Computed values

AgBe2AlO4 (P-3m1, no. 164) was studied in r2SCAN, where its ΔE_f equals -2.56 eV atom⁻¹.
Within HSE06, dilithium metasilicate (Cc, no. 9) is found to have a total magnetic moment per atom of 0.00 Bohr magnetons per atom.
EuCo2As2 (I4/mmm, no. 139) was studied in r2SCAN, where its shear modulus equals 54 GPa and its Young modulus equals 135 GPa.
Within r2SCAN, Zr2TiO3 (P-62m, no. 189) is found to have a volume per atom of 12.2 A^3/atom.